Computed values

the reaction Ir(EtCp)(cod)(g) + 1/2 CH3OH(g) → Ir(s) + cod(g) + EtCpH(g) + 1/2 HCHO(g), EtCpH: 1-ethylcyclopentadiene, cod: 1,5-cyclooctadiene by optB88-vdW//rev-vdW-DF2 (remark: this method missed its lab check, putting depositions too far uphill) -> ΔE<sub>elec</sub> of reaction 0.39 eV, reaction free energy at 200 °C with each gas at 1 bar -0.68 eV, reaction free energy at 300 °C with each gas at 1 bar -0.88 eV, reaction free energy at 400 °C with each gas at 1 bar -1.08 eV
the reaction 11/7 Mo5Si3(s) + Mo(N(CH3)2)4(g) → 6/7 MoSi2(s) + Si3N4(s) + 8 MoC(s) + 12 H2(g) by r2SCAN+rVV10//rev-vdW-DF2 (remark: this method missed its lab check, putting depositions too far uphill) -> ΔE<sub>elec</sub> of reaction -5.42 eV, reaction free energy at 200 °C with each gas at 1 bar -13.34 eV, reaction free energy at 300 °C with each gas at 1 bar -14.43 eV, reaction free energy at 400 °C with each gas at 1 bar -15.56 eV
reaction MoBr4(g) + Si3H8(g) → MoSi2(s) + SiBr4(g) + 4 H2(g) by RPBE//rev-vdW-DF2 (remark: this method missed its lab check, putting depositions too far uphill) -> ΔE<sub>elec</sub> of reaction -3.19 eV, reaction free energy at 200 °C with each gas at 1 bar -4.41 eV, reaction free energy at 300 °C with each gas at 1 bar -4.62 eV, reaction free energy at 400 °C with each gas at 1 bar -4.85 eV
reaction Cu(hfac)(cod)(g) + 3 Al(CH3)3(g) → CuAl2(s) + Al(hfac)(CH3)2(g) + cod(g) + 7/8 CH3CCH(g) + 35/8 CH4(g), cod: 1,5-cyclooctadiene, hfac: hexafluoroacetylacetonate by r2SCAN+rVV10//rev-vdW-DF2 (remark: this method missed its lab check, putting depositions too far uphill) -> ΔE<sub>elec</sub> of reaction -2.92 eV, reaction free energy at 200 °C with each gas at 1 bar -4.26 eV, reaction free energy at 300 °C with each gas at 1 bar -4.54 eV, reaction free energy at 400 °C with each gas at 1 bar -4.81 eV
reaction CoCp2(g) + 4 SiH3Cl(g) → CoSi2(s) + 2 SiCl2(g) + 5 C2H2(g) + 6 H2(g) by r2SCAN+rVV10//rev-vdW-DF2 (remark: this method missed its lab check, putting depositions too far uphill) -> ΔE<sub>elec</sub> of reaction 12.46 eV, reaction free energy at 200 °C with each gas at 1 bar 6.41 eV, reaction free energy at 300 °C with each gas at 1 bar 5.30 eV, reaction free energy at 400 °C with each gas at 1 bar 4.17 eV
reaction Cu(hfac)(vtms)(g) + 18/5 H2O(g) → Cu(s) + vtms(g) + 14/5 CO2(g) + 11/10 C2H2(g) + 6 HF(g), hfac: hexafluoroacetylacetonate, vtms: vinyltrimethylsilane, SiC5H12 by rev-vdW-DF2 (remark: this method missed its lab check, putting depositions too far uphill) -> ΔE<sub>elec</sub> of reaction 0.73 eV, reaction free energy at 200 °C with each gas at 1 bar -4.21 eV, reaction free energy at 300 °C with each gas at 1 bar -5.16 eV, reaction free energy at 400 °C with each gas at 1 bar -6.10 eV
reaction Ni(dmap)2(g) + 3 SiH2Cl2(g) → NiSi(s) + Hdmap(g) + CH3N(CH3)CH2C(CH3)O(g) + 2 SiHCl3(g) + 2 H2(g), Hdmap: 1-dimethylamino-2-propanol, dmap: 1-dimethylamino-2-propoxide by r2SCAN+rVV10//rev-vdW-DF2 (remark: this method missed its lab check, putting depositions too far uphill) -> ΔE<sub>elec</sub> of reaction -0.86 eV, reaction free energy at 200 °C with each gas at 1 bar -2.54 eV, reaction free energy at 300 °C with each gas at 1 bar -2.85 eV, reaction free energy at 400 °C with each gas at 1 bar -3.17 eV
the reaction 13 Al(CH3CH(CH2)CH3)3(g) + 3 [CuI]3(g) → Cu9Al4(s) + 9 Al(CH3CH(CH2)CH3)2I(g) + 21 CH3C(CH2)CH3(g) + 21/2 H2(g) by r2SCAN+rVV10//rev-vdW-DF2 (remark: this method missed its lab check, putting depositions too far uphill) -> ΔE<sub>elec</sub> of reaction 3.24 eV, reaction free energy at 200 °C with each gas at 1 bar -16.90 eV, reaction free energy at 300 °C with each gas at 1 bar -20.49 eV, reaction free energy at 400 °C with each gas at 1 bar -24.10 eV
reaction Hf(CH3O)(MeCp)2(CH3)(g) + 2 SiH2I2(g) → HfSi(s) + 2 cyclo[C(CH2)CHCHCHCH](g) + SiI4(g) + HCHO(g) + 3 H2(g) + CH4(g) by rev-vdW-DF2 (remark: this method missed its lab check, putting depositions too far uphill) -> ΔE<sub>elec</sub> of reaction 4.91 eV, reaction free energy at 200 °C with each gas at 1 bar 1.38 eV, reaction free energy at 300 °C with each gas at 1 bar 0.75 eV, reaction free energy at 400 °C with each gas at 1 bar 0.13 eV
reaction Ti(N(CH3)2)3Cp(g) + 2 SiH3CH3(g) → TiSi2(s) + 3 CH3NCH2(g) + 7/3 CH3CCH(g) + 16/3 H2(g) by r2SCAN+rVV10//rev-vdW-DF2 (remark: this method missed its lab check, putting depositions too far uphill) -> ΔE<sub>elec</sub> of reaction 9.64 eV, reaction free energy at 200 °C with each gas at 1 bar 3.61 eV, reaction free energy at 300 °C with each gas at 1 bar 2.55 eV, reaction free energy at 400 °C with each gas at 1 bar 1.48 eV
reaction Zr(CH3O)(MeCp)2(CH3)(g) + 3 Al(CH3)3(g) → ZrAl3(s) + 7/3 cyclo[C(CH2)CHCHCHCH](g) + CO(g) + 1/2 H2(g) + 8 CH4(g) by RPBE//rev-vdW-DF2 (remark: this method missed its lab check, putting depositions too far uphill) -> ΔE<sub>elec</sub> of reaction 0.61 eV, reaction free energy at 200 °C with each gas at 1 bar -3.70 eV, reaction free energy at 300 °C with each gas at 1 bar -4.53 eV, reaction free energy at 400 °C with each gas at 1 bar -5.33 eV
reaction NiCp2(g) + 3 SiH2I2(g) → NiSi2(s) + CpH(g) + 5/2 C2H4(g) + SiI2(g) + 2 I2(g) by rev-vdW-DF2 (remark: this method missed its lab check, putting depositions too far uphill) -> ΔE<sub>elec</sub> of reaction 1.49 eV, reaction free energy at 200 °C with each gas at 1 bar 0.10 eV, reaction free energy at 300 °C with each gas at 1 bar -0.25 eV, reaction free energy at 400 °C with each gas at 1 bar -0.58 eV
gas–solid reaction Ni(CH<sub>2</sub>CHCH<sub>2</sub>)<sub>2</sub>(g) + AlI<sub>3</sub>(g) + 5/2 H<sub>2</sub>(g) -> NiAl(s) + 2 CH<sub>3</sub>CHCH<sub>2</sub>(g) + 3 HI(g) by r2SCAN+rVV10//rev-vdW-DF2 (remark: this method missed its lab check, putting depositions too far uphill) -> ΔE<sub>elec</sub> of reaction -0.23 eV, reaction free energy at 200 °C with each gas at 1 bar -0.70 eV, reaction free energy at 300 °C with each gas at 1 bar -0.82 eV, reaction free energy at 400 °C with each gas at 1 bar -0.93 eV
reaction Co(iPr-amd)2(g) + 24 N2O(g) → Co(s) + 12 CO2(g) + 4 HCN(g) + 15 H2(g) + 24 N2(g), iPr-amd: N,N'-diisopropylacetamidinate by rev-vdW-DF2 (remark: this method missed its lab check, putting depositions too far uphill) -> ΔE<sub>elec</sub> of reaction -43.47 eV, reaction free energy at 200 °C with each gas at 1 bar -67.81 eV, reaction free energy at 300 °C with each gas at 1 bar -71.97 eV, reaction free energy at 400 °C with each gas at 1 bar -76.21 eV